Calculated properties

Crystal; Symmetry; Case; Theory; Remark; Result
Ag in place of one Ti atom 0.2 Å below the Si/Ti-terminated Ti5Si3(0001) surface; -; -; RPBE on rescaled rev-vdW-DF2 geometries; "the same calculation in rev-vdW-DF2 missed its lab check on pure metals; reference state: not fully relaxed"; energy of segregation from the corresponding site 5.1 Å deep to this site (negative if favorable) -1.28 eV
substitutional As at the Zr site 4.3 Å below the Si-terminated ZrSi2(021) surface; -; cell axes ordered c < a < b; r²SCAN+rVV10 on rescaled rev-vdW-DF2 geometries; "the same calculation in rev-vdW-DF2 missed its lab check on pure metals; reference state: metastable, as a structure with a displaced host atom lies lower"; energy of segregation from the corresponding site 4.6 Å deep to this site (negative if favorable) 0.24 eV
Au; No. 225; W substituting for Au at the (111) coherent twin boundary; r2SCAN; not checked against measurements; "E_seg at the site nearest the fault plane, negative for binding 0.084 eV; minimum segregation energy among sites near the fault, negative if attractive 0.035 eV"
Ta at one Ti site 2.2 Å deep in the TiN(100) slab; -; -; rev-vdW-DF2; "this method missed its lab check on pure metals; reference state: run without spin, though it may be magnetic"; energy of segregation from the corresponding site 4.2 Å deep to this site (negative if favorable) 0.08 eV
ZnS; No. 216; selenium replacing sulfur at the intrinsic stacking fault on the (111) plane, charge state 0; HSE06 on r²SCAN geometries; not checked against measurements; E_seg at the site nearest the fault plane, negative for binding 0.001 eV
InP; F-43m; Mn on In's site at the coherent twin boundary on (111), a rotation twin, charge -1; HSE06 on r²SCAN geometries (VASP); "not checked against measurements; a relaxation didn't converge; uncertain by about 0.005 eV from the potential step across the fault"; "dopant segregation energy at the site closest to the fault plane, taken from the side of the polar fault with the lower dopant energy, negative values meaning segregation is favored 0.003 eV; dopant segregation energy at the most favorable site near the fault, taken from the side of the polar fault with the lower dopant energy, negative values meaning segregation is favored 0.000 eV"
Sc in place of one Si atom 3.0 Å below the Co/Si-terminated CoSi(100) surface; -; -; r²SCAN+rVV10 on rescaled rev-vdW-DF2 geometries; "the same calculation in rev-vdW-DF2 missed its lab check on pure metals; the slab may have a lower magnetic state"; energy of segregation from the corresponding site 4.4 Å deep to this site (negative if favorable) -0.11 eV
Ag; No. 225; Zr substituting for Ag at the (111) coherent twin boundary; RPBE on rescaled r²SCAN geometries (VASP); not checked against measurements; "E_seg at the site nearest the fault plane, negative for binding 0.023 eV; minimum segregation energy among sites near the fault, negative if attractive -0.001 eV"
RuAl; No. 221; Ru-site Ti at the (110) generalized stacking fault, at the energy maximum along the [001] slip path,; RPBE on r²SCAN geometries; "not checked against measurements; the reference site may not be converged; the straight path's top, though a path that relaxes sideways is lower"; "E_seg at the site nearest the fault plane, negative for binding -0.165 eV; fault segregation energy on the r2SCAN ground-state site near the fault, not the most stable site in this method, negative means binding -0.103 eV"